First-principles data

1. rhombohedral Ti2ZrB6 (#166): DFT-PBE VRH shear modulus G 241.5 GPa, polycrystalline Young's modulus (Hill) 545.2 GPa, highest Γ-point phonon frequency of the simulation cell 866.8 1/cm, energy of mixing ΔE_mix (reference states: TiB2 and ZrB2, both in space group P6/mmm) 41.60 meV per atom, polycrystalline Poisson's ratio ν (Hill average) 0.129, speed of sound (longitudinal, polycrystalline) 10.59 km/s
2. orthorhombic Si2CSn (#42), +2% uniaxial strain along [001]: DFT-PBE cell volume per atom 19.2 Å³ per atom